Calculated properties

According to r2SCAN with HSE06 band edges, a substitutional yttrium impurity at the carbon site in 4H-SiC (on the 2a site with 4 Si neighbours at a mean 1.89 Å) (remark: this method missed its lab check on levels) has a zero phonon line (hole capture at charge -1) of 2.61 eV, a relaxation energy (hole capture at charge -1) of 0.26 eV, a mean phonon energy (hole capture at charge -1) of 73 meV, a lower bound on the Huang Rhys factor (hole capture at charge -1) of 3.6, a classical barrier to nonradiative capture (hole capture at charge -1) of 5.24 eV and an emission width at 300 K (hole capture at charge -1) of 0.35 eV.